First-principles data

| Formula | Symmetry | Functional | Formation enthalpy [eV atom⁻¹] |
|---|---|---|---|
| Mg2ZnTe3 | I-4m2, tetragonal | DFT (LDA) | -0.67 |